Calculated properties

Bi12SnO20 (I23, cubic), wavelength: 248, thickness: 2000, diameter: 50, bias: 3, gap: HSE06, bands: hse06 | a photodiode's simulation (drift-diffusion, with HSE06's gap and carriers and r²SCAN's spectrum) | photodiode bandwidth 0.90 GHz | quantum efficiency at 248 nm 100 % | bandwidth-efficiency product 0.90 GHz | saturation current density 170.5 A/cm²
Ba2Sr3Ge2N6 (C2/c) | HSE06 | volume 18.5 Å³ per atom